Ba₂Pd₃AgSb₄ (P4̄m2, No. 115), neutral palladium-site vacancy (4-fold site), 30-atom simulation cell | DFT-r2SCAN | density of states within about 0.4 eV of the Fermi energy 0.435 states/eV per atom
CdSnP₂ chalcopyrite, nickel incorporated on the cadmium sublattice, Ni doping level: 25% | DFT-HSE06 | calculated largest gap near EF 0.340 eV | calculated energy separation between the highest filled and lowest empty states 0.000 eV [observed: undoped CdSnP2 (I-42d): band gap 1.16 eV (300 K, reflectance spectra)]
ScIr₂NiB (P4/mmm, No. 123), neutral scandium-site vacancy, 30-site supercell, all Δμ = 0 relative to the elemental phases | DFT-r2SCAN | energy of formation 5.49 eV
SnTe₃(001) (P4/nmm, No. 129), 12.9 Å thick film | DFT-r2SCAN | work function 5.12 eV
TiBiAl₂O₆ (R3, No. 146) | r2SCAN+D3(BJ) (remark: doubtful: the run may have ended in a false, metastable or unconverged electronic or spin state) | density of states within about 0.4 eV of the Fermi energy 0.275 states/eV per atom
Bi₂Te₃SeCl₈ (P1, No. 1) | rev-vdW-DF2 | ΔHf -0.76 eV atom⁻¹
FrZnI₃(110) (Cmc2₁, No. 36), 14.5 Å thick film | DFT-r2SCAN | specific surface energy 0.09 J m⁻²
BeCu₂I₄(101) (I4̄2m, No. 121), 15.8 Å thick film | HISS+SOC | calculated band-gap energy 4.14 eV
HfTaN₂(101̄0) (P3̄m1, No. 164), 7.7 Å thick film | r2SCAN+SOC | density of states within about 0.2 eV of the Fermi energy 0.496 states/eV per atom
Rb₂HgGeSe₄(001) (I4̄2m, No. 121), 6.9 Å thick film | DFT-HSE06 | calculated band-gap energy 1.20 eV
Cs₄MgAs₂ (R3̄m, No. 166) | PET-OMAD-S+D3(BJ) (machine-learned potential) | ΔHf -0.42 eV atom⁻¹
Rh₅Pt₂ (I4/mmm, No. 139) | BLYP | density of states within about 0.2 eV of the Fermi energy 1.500 states/eV per atom
Mo2Ru3Si3Ge2 (P2/m), neutral Ge-on-Si antisite (next to 2 Ge, 4 Mo, 4 Ru and 4 Si), 30-atom cell | DFT-r2SCAN | average outward relaxation of the first-neighbor shell around the defect 0.025 angstrom | maximum host-atom displacement 0.057 angstrom
YPdSn (P31m, No. 157), platinum incorporated on the palladium sublattice (next to 6 Sn and 3 Y), 1 out of 9 | DFT-r2SCAN | density of states within about 0.4 eV of the Fermi energy 0.371 states/eV per atom
LaRuIn₄ (Pmma, No. 51) | N12 | density of states within about 0.4 eV of the Fermi energy 0.505 states/eV per atom
Pd₄Ag(101̄1) (R3̄m, No. 166), 7.1 Å thick film | DFT-PBEsol | calculated band-gap energy 0.00 eV